## H interstitial near the amorphous HfO2/monolayer MoS2 interface, 0.5 Å into the amorphous HfO2 from interface 2, bonded to 1 O at charge +1, bonded to 1 Hf at charge -1
HSE06+D3(BJ) results
remark: one site in one model; one charge is only metastable; this method missed its lab check
trap energy above the valence band of 1L MoS2, +1/-1 transition: 3.13 eV
E_C − ε(+1/-1) for monolayer MoS2: -1.01 eV
(+1/-1) charge transition level above the VBM of amorphous HfO2: 4.04 eV
energy from the +1/-1 transition level up to the amorphous HfO2 CBM: 1.51 eV

## Zn diffusion along the coincidence interface of Rh(111) with Ti-terminated TiN(111), matched at 16:13 surface cells, rotated by 13.9°, TiN strained by -0.4% and -0.4%
RPBE results
remark: the same calculation in r2SCAN missed its lab check; an idealized interface; metastable, as the host can rebuild around the defect
Zn_Rh–V_Rh pair migration barrier along [-101]: 1.65 eV
Zn_Rh–V_Rh pair migration barrier along [1-21]: 1.65 eV

## amorphous InGaO_x (In/Ga = 2/1), O atom (bonded to 1 In and 2 Ga; 2.67 Å from the defect) at interstitial H (charge -1; as a hydroxyl; nearest metals In at 2.4 Å, In at 2.5 Å, In at 2.5 Å, In at 2.6 Å and Ga at 3.0 Å)
HSE06 on r²SCAN geometries results
remark: such values missed their lab check; a learned potential made the glass; metals trap two of the electrons, and in HSE06 such forms are almost never as stable as charge +1; includes a lasting rearrangement of the glass
¹⁷O NMR quadrupolar coupling parameter C_Q: 6.07 MHz

## amorphous multicomponent oxide with In, Ga and Zn cations in a mole ratio of 2:1:1, Zn atom (bonded to 4 O; 3.37 Å from the defect) at an O vacancy holding one H (charge +1; as H on metal; the missing O was bonded to 3 In and 1 Zn; nearest metals In at 2.0 Å, Zn at 2.0 Å, In at 2.3 Å, In at 2.4 Å and Ga at 3.2 Å)
r²SCAN results
remark: not checked against measurements; a learned potential made the glass; without the cell's charged background, about 0.2 eV higher per unit of positive charge; with the core hole its sign may differ
Zn 1s BE shift (initial state only) vs. mean Zn BE of the defect-free film: -0.17 eV
initial-state contribution to the Zn 1s binding energy shift, referenced to the same atom with no defect present: 0.09 eV

## MgO, Ti–vacancy defect pair (TiMg–VO), charge 0, spin 1, about C4v symmetry
r²SCAN on HSE06 geometries results
total spin population on the Mg atoms: 0.15 electrons
total spin population on the O atoms: 0.22 electrons
total spin population on the Ti atoms: 1.63 electrons

## hexagonal La2O3, La-site Mn (MnLa), charge +1, spin 3/2, about Cs symmetry, nucleus: La with 7 O at 2.36 to 2.70 Å, 3.95 Å from the atom with the most spin, mean of 2 alike
PBEsol on HSE06 geometries results
remark: this charge is never the stable one
spin density integrated over the atom's Voronoi cell: 0.002 electrons

## gas-phase reaction TaCl4(Me-amd) → TaCl3(Me-amd) + Cl, Me-amd: N,N'-dimethylacetamidinato
a collision-limit estimate on ωB97M-V//PBE0-D3(BJ) results
remark: not checked against measurements
upper-bound log10 k(p→∞) at 200 °C, with k in s⁻¹: -23.0

## SiBr(ads) on Mo5Si3(110) with Si termination
rev-vdW-DF2 results
net charge of the adsorbed species by Bader analysis: -0.10 e
adsorption-induced work function change at a coverage of one adsorbate per 1.01 nm²: -0.01 eV
highest unscaled harmonic adsorbate frequency ω_max: 506 cm⁻¹

## bare Cu(111) surface, C atom (bonded to 2 H, N and C) of intact adsorbed AlH3(NEtMe2), coverage 1.14 per nm²
PBEsol ΔSCF on r²SCAN+rVV10 geometries results
remark: not checked against measurements; at best metastable, as a reacted form is lower; the hole is probably overscreened in this small cell
core-level C 1s binding-energy shift (relative to C bonded to 2 H, N and C in gaseous AlH3(NEtMe2), after adding the adsorbate-free surface's work function): -0.97 eV

## bare Ta(110) surface, Cl atom (bonded to 3 Ta of the surface; one of 2 alike) of the adsorbed product of the step WCl4* → WCl3* + Cl* (earlier: WCl5 dissociates at its bond to Cl), coverage 0.81 per nm²
r²SCAN+rVV10 results
remark: the product may have lower forms
shortest Cl–Ta bond length to the surface: 2.55 Å
longest Cl–Ta(surf) bond length: 2.62 Å
height relative to the topmost heavy atom of the surface before adsorption: 1.9 Å

## OH-terminated α-cristobalite SiO2(101) with 4.9 OH nm⁻² as single silanols, reaction O-Sn(NMe2)2(OH)* + H2O → O-Sn(NMe2)(OH)2* + HNMe2 (co-reactant's ligand exchange; following O-H* + Sn(NMe2)4 → O-Sn(NMe2)3* + HNMe2 and then O-Sn(NMe2)3* + H2O → O-Sn(NMe2)2(OH)* + HNMe2; the grafted Sn is bonded to one O of the surface), 1.63 nm² cell
transition-state theory on HSE06-D3(BJ)//r²SCAN+rVV10 with a CCSD(T) cluster correction results
remark: r2SCAN+rVV10 missed its lab check on barriers; the products lie above the transition state
log10 k for the surface reaction of the adsorbed reactant (k in s⁻¹, 300 °C): 8.6
log10 k for the surface reaction of the adsorbed reactant (k in s⁻¹, 400 °C): 9.1

## reaction of HCl with InCl2(H2O)–AsH2 (model compound for InAs) that cleaves the In–As linkage in aqueous solution, 3 further explicit waters, etchant at 1 mol/L, its parts already together, a path on which the metal first binds the new group
ωB97M-V/SMD//B3LYP-D4 results
remark: this method missed its lab check; includes the metal's uptake of water; the metal may hold too few waters
E_el(product complex) − E_el(separated reactants): -68.9 kJ mol⁻¹

## CHOH adsorbed on Mo(110) precovered with 2.7 N(CH3)2 per nm², 1.12 nm² cell
RPBE//rev-vdW-DF2 results
remark: the same calculation in rev-vdW-DF2 missed its lab check on clean surfaces
energy of formation from CH4(g), H2O(g) and H2(g): 1.80 eV

## AlN (wurtzite), Ca content 12.5% and Sn content 12.5% of cation sites, stress-free, one quasi-random Al36Ca6Sn6N48 cell, uniform polarization reversal through the layered hexagonal structure
HSE06 on r²SCAN+rVV10 geometries results
computed E_g (at the transition state): 2.46 eV

## wurtzite GaN (P63mc), P on N's site next to interstitial Be, charge +1, spin 1/2, about Cs symmetry, nucleus: Ga with 4 N at 1.94 to 2.09 Å and 1 Be at 2.40 Å, 2.4 Å from the atom with the most spin, mean of 2 alike
DD-PBE0 on HSE06 geometries results
remark: this charge is never the stable one; the isotropic part lacks core polarization
⁶⁹Ga isotropic hyperfine coupling: 22.9 MHz
⁶⁹Ga anisotropic hyperfine parameter b (A∥ = a + 2b): 16.5 MHz

## H_i defect in amorphous In-Si-Zn oxide, cation ratio In:Si:Zn = 3:1:2, charge -1, as a hydroxyl whose O is bonded to Zn at 2.06 Å, Zn at 2.15 Å, In at 2.30 Å, with the next O 1.83 Å from H
r²SCAN results
remark: a learned potential made the glass; this method's wavenumbers just missed their lab check
O-H stretching mode frequency (harmonic): 3290 cm⁻¹
interatomic distance of the O–H bond: 0.988 Å
Bader charge on H: 0.61 e